compound; symmetry; system; method; remark; result
Aurivillius-phase strontium bismuth tantalum oxide; #36; Zn incorporated on the Bi sublattice (ZnBi); DFT-r2SCAN; -; "number of unpaired electrons in the +3 charge state 0.0; number of unpaired electrons in the +2 charge state 1; number of unpaired electrons in the -1 charge state 0.0; Zn local moment for q = +2 (PAW sphere) 0.01 Bohr magnetons"
ZrSiO4; I41/amd; Ce on Zr's site; DFT-r2SCAN; -; "number of unpaired electrons in the 0 charge state 0.0; number of unpaired electrons in the -1 charge state 1; Ce local moment for q = -1 (PAW sphere) 0.92 Bohr magnetons"
ordered Mg0.75Cd0.25Te; #215; Br incorporated on the Te sublattice (BrTe), alloy with an ordered atomic arrangement; r2SCAN+rVV10; -; "number of unpaired electrons in the +1 charge state 0.0; number of unpaired electrons in the 0 charge state 1; number of unpaired electrons in the -1 charge state 0.0"
rhombohedral lanthanum aluminium oxide; -; Be incorporated on the La sublattice (BeLa); DFT-r2SCAN; -; "number of unpaired electrons in the +1 charge state 0.0; number of unpaired electrons in the 0 charge state 1; number of unpaired electrons in the -1 charge state 0.0"
ordered Mg0.125Zn0.875Se; #216; Ti incorporated on the Zn sublattice (TiZn), ordered compound, not a random alloy, Wyckoff site 4b, 4 × Se at d_avg = 2.47 Å; DFT-r2SCAN; the spin is unsure; "number of unpaired electrons in the +2 charge state 0.0; number of unpaired electrons in the +1 charge state 1; number of unpaired electrons in the 0 charge state 2; Ti local moment for q = +1 (PAW sphere) 0.93 Bohr magnetons; Ti local moment for q = 0 (PAW sphere) 1.62 Bohr magnetons"
silicon carbodiimide nitride; #41; Cu incorporated on the Si sublattice (CuSi); DFT-r2SCAN; the spin is unsure; "number of unpaired electrons in the +2 charge state 1; number of unpaired electrons in the +1 charge state 0.0; number of unpaired electrons in the 0 charge state 3; number of unpaired electrons in the -1 charge state 2; number of unpaired electrons in the -2 charge state 1; number of unpaired electrons in the -3 charge state 0.0"
ordered AlSb0.125As0.875; #216; Sn incorporated on the Sb sublattice (SnSb), alloy with an ordered atomic arrangement; DFT-r2SCAN; -; "number of unpaired electrons in the 0 charge state 1; number of unpaired electrons in the -1 charge state 0.0"
tetragonal zirconium(IV) oxide; -; Fe in an interstitial position (Fe_{i}); DFT-r2SCAN; a lower state may be missing; number of unpaired electrons in the -1 charge state 1
ordered AlSb0.5As0.5; #115; Cu incorporated on the Al sublattice (CuAl), alloy with an ordered atomic arrangement; r2SCAN+rVV10; the spin is unsure; "number of unpaired electrons in the 0 charge state 0.0; number of unpaired electrons in the -1 charge state 1; number of unpaired electrons in the -2 charge state 0.0"
B20 ruthenium monosilicide; -; Li in an interstitial position (Li_{i}); DFT-r2SCAN; a lower state may be missing; "number of unpaired electrons in the +1 charge state 0.0; number of unpaired electrons in the 0 charge state 1; Li local moment for q = 0 (PAW sphere) 0.00 Bohr magnetons"
ordered Mg0.25Zn0.75Se; #215; Mo incorporated on the Mg sublattice (MoMg), alloy with an ordered atomic arrangement; DFT-r2SCAN; the spin is unsure; "number of unpaired electrons in the +2 charge state 2; number of unpaired electrons in the +1 charge state 3; number of unpaired electrons in the 0 charge state 4; number of unpaired electrons in the -1 charge state 5; Mo local moment for q = +2 (PAW sphere) 1.67 Bohr magnetons; Mo local moment for q = +1 (PAW sphere) 2.41 Bohr magnetons"
rhombohedral BaTiO3; R3m; Pd on Ti's site; DFT-r2SCAN; "the spin is unsure; a lower state may be missing"; "number of unpaired electrons in the -3 charge state 1; number of unpaired electrons in the -4 charge state 0.0; Pd local moment for q = -3 (PAW sphere) 0.85 Bohr magnetons"